| Formula | System | Functional | Remark | log10 of the equilibrium site occupancy (fraction of sites) by the intact molecule at 250 °C, neglecting reactions |
|---|---|---|---|---|
| methylated a-SiO₂ representing SiOCH, with surface densities of 2.8 nm⁻² for Si-CH₃ and 1.4 nm⁻² for OH | H2O adsorbed on a full inhibitor layer of acetic acid (bound by AcOH + OH* → C2H3O2* + H2O; 0.7 per nm²), 1.45 nm² surface unit cell, gas-phase pressure of 10 Pa | transition-state theory on optB88-vdW//r2SCAN+rVV10 | r2SCAN+rVV10 missed its lab check on layers' densities and losses; one patch of a glass that a learned potential made; the slab may have a lower form | -6.4 |